Within r²SCAN, interstitial Cr in monoclinic gallium oxide (remark: a lower state may be missing) is found to have a local magnetic moment on the Cr atom in charge state +1, within its PAW sphere of 3.55 μ_B and a local magnetic moment on the Cr atom in charge state 0, within its PAW sphere of 3.10 μ_B.
gaseous MnBr3⁺ (sextet, rearranged, cation of: manganese tribromide) was studied in ωB97X-D3(BJ), where its minimum Mn-Br distance equals 2.258 angstrom.
the tetragonal (P42/nmc) phase of Hf<sub>0.5</sub>Zr<sub>0.5</sub>O<sub>2</sub> doped with Lu on 6.25% of cation sites, with 1.56% of the O sites vacant for charge compensation (epitaxial constraint: polar phase (111), biaxial strain 0%, orientation of lowest energy for this phase, 1 SQS, Hf<sub>15</sub>Zr<sub>15</sub>Lu<sub>2</sub>O<sub>63</sub>) was studied in r2SCAN+rVV10, where its average Born effective charge of Lu equals 3.93 e, its average Born effective charge of Hf equals 5.27 e, its average Born effective charge of Zr equals 5.38 e and its average Born effective charge of O equals -2.66 e.
Within rev-vdW-DF2, the band of the bend of OH bonded to three Hf (mixed with the bend of OH bonded to two Hf; the higher in wavenumber of 2 such; one mode per cell) at the reacting site after the step O-H* + HfCl4 → O-HfCl3* + HCl on hydroxylated m-HfO<sub>2</sub>(001) with 7.6 bridging OH/nm² (simulation cell of 1.1 nm²) (remark: such values missed their lab check in r2SCAN+rVV10; the product may have lower forms) is found to have a harmonic wavenumber of 777 cm-1.